carbon atom occupying an interstitial hole at the Σ3 (112)[11̄0] symmetric tilt CSL boundary in CsCl-structure RhAl (one solute atom per 0.87 nm²) was studied in RPBE (remark: not checked against measurements), where its interstitial segregation energy from bulk RhAl at the lowest-energy segregation site (negative if exothermic) equals -1.82 eV.